BaSbF5(100) surface (Pbcm, orthorhombic), 2 F termination above Sb by DFT (r2SCAN) -> outer atoms move out from slab middle (F) -0.11 Å
yttrium nickel zinc germanide Y3NiZn3Ge2 (P-62m, hexagonal), (10-10)-oriented surface, Y termination above Ge by DFT (r2SCAN) -> outer atoms move out from slab middle (Y) -0.07 Å
cadmium tin fluoride CdSnF6 (R-3, rhombohedral), cadmium-on-tin antisite by hybrid DFT (HSE06) -> transition level above valence band (-1/-2) 3.10 eV, transition level below conduction band (-1/-2) 3.15 eV
sinoite (Si2N2O), nitrogen-on-oxygen antisite next to an oxygen-site vacancy by DFT (r2SCAN) -> transition level above valence band (+2/+1) 0.24 eV, transition level above valence band (+1/0) 1.13 eV, transition level above valence band (0/-1) 1.47 eV, transition level above valence band (-1/-2) 5.51 eV